DFT results

Compound & Space group & System & Method & Remark & Base-10 logarithm of the solid solubility of nitrogen at 100 °C in atoms per matrix atom & Base-10 logarithm of the solid solubility of nitrogen at 400 °C in atoms per matrix atom & Base-10 logarithm of the solid solubility of nitrogen at 800 °C in atoms per matrix atom \\
\hline
W2C (tungsten carbide) & #162 & point defect N_{i}, N_C plus the kicked-out C atom, p_NH3 = p_H2 = 1 bar, competing compounds not considered & r2SCAN+rVV10 on rescaled r2SCAN geometries & not checked against measurements; the lowest interstitial has a host atom off its site, which may take a high barrier to reach; in the undisturbed crystal it would dissolve less, bind to vacancies more strongly and perhaps move faster & -18.6 & -9.7 & -5.4 \\